First-principles data

[the RPA on formation and cohesion (on r2SCAN's orbitals)] BaAl2O(BO3)2 [R32]: cohesive energy by the RPA = 6.16 eV per atom, formation energy by the RPA = -3.11 eV per atom
[the RPA on formation and cohesion (on r2SCAN's orbitals)] orthorhombic BeSiN2 [Pna2_1]: cohesive energy by the RPA = 5.66 eV per atom, formation energy by the RPA = -1.36 eV per atom
[the RPA on formation and cohesion (on r2SCAN's orbitals)] Bi2Ga4O9 [Pbam]: cohesive energy by the RPA = 4.41 eV per atom, formation energy by the RPA = -1.88 eV per atom
[the RPA on formation and cohesion (on r2SCAN's orbitals)] CoTe [P63/mmc]: cohesive energy by the RPA = 3.19 eV per atom
[the RPA on formation and cohesion (on r2SCAN's orbitals)] Tc3Ru [P6_3/mmc]: cohesive energy by the RPA = 6.90 eV per atom, formation energy by the RPA = -0.062 eV per atom
[the RPA on formation and cohesion (on r2SCAN's orbitals)] PbSnO4 [Cmmm]: cohesive energy by the RPA = 4.11 eV per atom
[the RPA on formation and cohesion (on r2SCAN's orbitals)] SiF4 [I-43m]: cohesive energy by the RPA = 4.79 eV per atom, formation energy by the RPA = -3.32 eV per atom
[the RPA on formation and cohesion (on r2SCAN's orbitals)] Sr2CuIn3 [Cm]: cohesive energy by the RPA = 2.67 eV per atom
[the RPA on formation and cohesion (on r2SCAN's orbitals)] Fe3Zn5 [Cmmm]: cohesive energy by the RPA = 2.28 eV per atom, formation energy by the RPA = -0.009 eV per atom
[the RPA on formation and cohesion (on r2SCAN's orbitals)] ScCu4In [F-43m]: cohesive energy by the RPA = 3.54 eV per atom
[the RPA on formation and cohesion (on r2SCAN's orbitals)] AlTe [Fm-3m]: cohesive energy by the RPA = 3.03 eV per atom, formation energy by the RPA = -0.313 eV per atom
[the RPA on formation and cohesion (on r2SCAN's orbitals)] ZrTaP [Pnma]: cohesive energy by the RPA = 6.88 eV per atom
[the RPA on formation and cohesion (on r2SCAN's orbitals)] Sc2CuS [Cmcm]: cohesive energy by the RPA = 4.62 eV per atom, formation energy by the RPA = -1.15 eV per atom
[the RPA on formation and cohesion (on r2SCAN's orbitals)] BaMg2S3 [Immm]: cohesive energy by the RPA = 4.08 eV per atom, formation energy by the RPA = -1.96 eV per atom
[the RPA on formation and cohesion (on r2SCAN's orbitals)] AlSb [F-43m]: cohesive energy by the RPA = 3.30 eV per atom, formation energy by the RPA = -0.33 eV per atom; vs observed: cohesive energy = 652 kJ/mol (heats of formation), formation enthalpy = -50.2 kJ/mol (zincblende, 300 K)
[the RPA on formation and cohesion (on r2SCAN's orbitals)] ilmenite-type MgGeO3 [R-3]: cohesive energy by the RPA = 4.94 eV per atom, formation energy by the RPA = -2.42 eV per atom; vs observed: MgGeO3 (phase not stated): formation enthalpy = -1208.3 kJ/mol (298 K)